low-density amorphous InGaZnO4 (5.24 g/cm³), O atom (bonded to 2 In and 2 Zn; 3.77 Å from the defect) at interstitial H (charge -1; as a hydroxyl; nearest metals Ga at 2.4 Å, Zn at 2.5 Å, Ga at 3.1 Å, Ga at 3.6 Å and Zn at 3.6 Å)
functional: r²SCAN
remark: such values missed their lab check; a learned potential made the glass; it may ionize in a larger cell; metals trap two of the electrons, and in HSE06 such forms are almost never as stable as charge +1; includes a lasting rearrangement of the glass; the sign means little, as η is near 1
¹⁷O NMR quadrupolar coupling parameter C_Q: 2.39 MHz
quadrupolar asymmetry parameter η_Q: 0.92